Task: estimate the PET-OMat-S (machine-learned potential) result for NiRuAl6 (No. 187).
Answer: heat of formation -0.4 eV per atom

Task: estimate the MACE-MPA-0 (machine-learned potential) result for ReNBr (No. 187) (remark: doubtful: it includes the strain energy of another functional's geometry).
Answer: heat of formation 0.8 eV per atom